{"formula": "alpha′-Ag3In", "sg": "Pm-3m, cubic", "xc": "PET-MAD-S 1.6 (machine-learned potential)", "formation energy from the elements [eV per atom]": 0.0}
{"formula": "monoclinic zirconium tetrabromide", "sg": "P2/c, monoclinic", "measured": "ZrBr4 (cubic, Pa-3): formation enthalpy -759.8 kJ/mol (298 K)", "xc": "rev-vdW-DF2", "formation energy from the elements [eV per atom]": -1.7}
{"formula": "hexagonal gallium(II) selenide", "sg": "P-6m2, hexagonal", "case": "two-dimensional crystal, 1-layer slab", "xc": "PET-MAD-S 1.6+D3(BJ) (machine-learned potential)", "formation energy from the elements [eV per atom]": -0.6}
{"formula": "orthorhombic TaWO4", "sg": "Pmmm, orthorhombic", "xc": "r2SCAN meta-GGA", "formation energy from the elements [eV per atom]": -2.4}